monoclinic HfO2 (space group P21/c), S on O's site next to interstitial H, on the O site with 3 Hf neighbours at a mean 2.08 Å, net spin 1 μB at charge +2 and 0 μB at charge +1
functional: DFT-HSE06
remark: it has rearranged away from the named sites; one charge is never the lowest (negative U); such barriers missed their lab check, and real ones can be far lower
Marcus barrier for electron capture in charge state +2: 1.87 eV

alpha-quartz silicon dioxide (space group P3221), nearest-neighbor C_O–Cu_i pair, total spin moment of 1 μB in the +2 charge state and 2 μB in the +1 charge state
functional: DD-r2SCAN
remark: may be a broken-symmetry spin state; the spin is unsure; one vibration describes it poorly; such barriers missed their lab check, and real ones can be far lower
ΔE_b for h⁺ capture (Marcus), initial charge state +1: 0.41 eV

wurtzite aluminum nitride (space group P63mc), Al_N, total spin moment of 0 μB in the +4 charge state and 1 μB in the +3 charge state
functional: DFT-HSE06
remark: the same atoms are lower as another defect; one charge is never the lowest (negative U); an unsure charge correction; one vibration describes it poorly; such barriers missed their lab check, and real ones can be far lower
Marcus barrier for electron capture in charge state +4: 0.60 eV
ΔE_b for hole capture, q = +3 (classical, from potential energy curves along the configuration coordinate): 0.62 eV
ΔE_b for h⁺ capture (Marcus), initial charge state +3: 0.29 eV

beta-gallium(III) oxide (space group C2/m), Au_Ga, 6-fold O-coordinated Ga site, mean distance 2.00 Å, total magnetic moment 0 μB for q = +2 and 1 μB for q = +1
functional: DD-r2SCAN
remark: such barriers missed their lab check, and real ones can be far lower
Marcus barrier for electron capture in charge state +2: 0.93 eV

wurtzite GaN (space group P63mc), Fe on Ga's site next to a vacancy of Ga, net spin 2 μB at charge 0 and 3 μB at charge -1
functional: HISS
remark: the spin is unsure; may be a broken-symmetry spin state; such barriers missed their lab check, and real ones can be far lower
Marcus barrier for electron capture in charge state 0: 0.80 eV
ΔE_b for h⁺ capture (Marcus), initial charge state -1: 0.47 eV

monoclinic zirconium dioxide (space group P21/c), Se_O, at the O site with 3 Zr neighbors (average distance 2.09 Å), spin moment 0 μB in the +2 charge state and 1 μB in the +1 charge state, with the +2 charge state in a metastable structure
functional: DFT-HSE06
remark: it has rearranged away from the named sites; one charge is never the lowest (negative U); such barriers missed their lab check, and real ones can be far lower
Marcus barrier for electron capture in charge state +2: 0.05 eV

c-boron arsenide, Ti_B, net spin moment: 0 μB for charge +1, 1 μB for charge 0, metastable defect configuration for charge 0
functional: DD-r2SCAN
remark: it has rearranged away from the named sites; other motions may carry the capture; such barriers missed their lab check, and real ones can be far lower
Marcus barrier for electron capture in charge state +1: 1.28 eV

4H-silicon carbide, nearest-neighbor Al_Si–Ge_Si pair, both defect sites at hexagonal (h) Si positions, net magnetization 1 μB in charge state 0 and 0 μB in charge state -1
functional: DD-r2SCAN
remark: the pair isn't bound at some charges; such barriers missed their lab check, and real ones can be far lower
ΔE_b for h⁺ capture (Marcus), initial charge state -1: 0.02 eV